According to r²SCAN on r²SCAN+rVV10 geometries, a surface Ti atom (bonded to 5 N, and to O of the adsorbate; 0.1 Å below the adsorbate-free surface's top heavy atom; one of 4 alike) beside the adsorbed product of the step CCTBA → CO* + C11H10Co2O5* (CCTBA dissociates at its Co-C bond) on pristine TiN(100) (coverage 0.86 per nm²) (remark: the product may have lower forms) has a Bader charge of Ti (ground state) of 1.92 e, a Bader charge of Ti (with the core hole, counting its charge) of 1.54 e and a range of the initial-state Ti 2p3/2 shifts over the like atoms (highest less lowest) of 0.06 eV.
At the r²SCAN on r²SCAN+rVV10 geometries level, a surface Ti atom (bonded to 5 O, and to O of the adsorbate; 1.5 Å below the adsorbate-free surface's top heavy atom) beside intact adsorbed EtCOOH on OH-terminated anatase TiO2(001) (4.7 terminal OH nm⁻²) (coverage 0.78 per nm²) (remark: the real surface's full reconstruction is left out) shows a Bader charge of Ti (ground state) of 2.37 e and a Bader charge of Ti (with the core hole, counting its charge) of 2.16 e.